First-principles data

Calculations on Pd on Ag's site in AgCdBeAlS4 (Pc) with the study of a defect (r²SCAN+rVV10, along one configuration coordinate) yield a Huang-Rhys factor of the defect of 11.3 and an acceptor emission bandwidth at RT of 0.35 eV.
Calculations on La5AlS4 (I4/m) with DFT (PBEsol) yield a ΔE_f of -1.78 eV/atom.